Computed values

strontium tin nitride Sr4SnN4 (space group P-1)
functional: r2SCAN+U
share of the heat-carrying phonons' scattering that is by four-phonon collisions at 300 K by the Boltzmann equation in r2SCAN+U: 6.5 %

gadolinium copper oxide Gd3CuO6 (space group P-1), temperature: 300
functional: r2SCAN+U
share of the heat-carrying phonons' scattering that is by four-phonon collisions at 300 K by the Boltzmann equation in r2SCAN+U: 12.7 %
free path beyond which half of the heat is carried at 300 K by the Boltzmann equation in r2SCAN+U: 23.5 nm

scandium vanadium oxide ScVO3 (space group Ibca), temperature: 300
functional: r2SCAN+U
share of the heat-carrying phonons' scattering that is by four-phonon collisions at 300 K by the Boltzmann equation in r2SCAN+U: 2.1 %
free path beyond which half of the heat is carried at 300 K by the Boltzmann equation in r2SCAN+U: 90.5 nm

Na2Mg5Si4O14 (space group P-1)
functional: r2SCAN+U
share of the heat-carrying phonons' scattering that is by four-phonon collisions at 300 K by the Boltzmann equation in r2SCAN+U: 18.2 %

Ti2V(PO4)3 (space group Cmcm), temperature: 300
functional: r2SCAN+U
share of the heat-carrying phonons' scattering that is by four-phonon collisions at 300 K by the Boltzmann equation in r2SCAN+U: 3.2 %
free path beyond which half of the heat is carried at 300 K by the Boltzmann equation in r2SCAN+U: 42.3 nm

murdochite-type Ni6MnO8 (space group Fm-3m), temperature: 300
functional: r2SCAN+U
share of the heat-carrying phonons' scattering that is by four-phonon collisions at 300 K by the Boltzmann equation in r2SCAN+U: 4.9 %
free path beyond which half of the heat is carried at 300 K by the Boltzmann equation in r2SCAN+U: 114.0 nm

titanium vanadium oxide TiV2O4 (space group Cmmm), temperature: 300
functional: r2SCAN+U
share of the heat-carrying phonons' scattering that is by four-phonon collisions at 300 K by the Boltzmann equation in r2SCAN+U: 12.6 %
free path beyond which half of the heat is carried at 300 K by the Boltzmann equation in r2SCAN+U: 20.7 nm

Cu3MgV4O14 (space group P1)
functional: r2SCAN+U+rVV10
share of the heat-carrying phonons' scattering that is by four-phonon collisions at 300 K by the Boltzmann equation in r2SCAN+U: 37.0 %
free path beyond which half of the heat is carried at 300 K by the Boltzmann equation in r2SCAN+U: 1.0 nm

CrP2O7 (space group P21/c), temperature: 300
functional: r2SCAN+U
share of the heat-carrying phonons' scattering that is by four-phonon collisions at 300 K by the Boltzmann equation in r2SCAN+U: 16.4 %
free path beyond which half of the heat is carried at 300 K by the Boltzmann equation in r2SCAN+U: 52.2 nm

lanthanum molybdenum oxide LaMoO3 (space group Pnma), temperature: 300
functional: r2SCAN+U
share of the heat-carrying phonons' scattering that is by four-phonon collisions at 300 K by the Boltzmann equation in r2SCAN+U: 9.0 %
free path beyond which half of the heat is carried at 300 K by the Boltzmann equation in r2SCAN+U: 40.3 nm
rise in the lattice thermal conductivity in r2SCAN+U at 300 K with one isotope of each element: 0.9 %

lithium nickel titanium oxide LiNiTiO4 (space group Imma), temperature: 300
functional: r2SCAN+U
share of the heat-carrying phonons' scattering that is by four-phonon collisions at 300 K by the Boltzmann equation in r2SCAN+U: 16.0 %
free path beyond which half of the heat is carried at 300 K by the Boltzmann equation in r2SCAN+U: 17.1 nm

CaAl2(PO4)2F2 (space group C2)
functional: r2SCAN+U
share of the heat-carrying phonons' scattering that is by four-phonon collisions at 300 K by the Boltzmann equation in r2SCAN+U: 7.8 %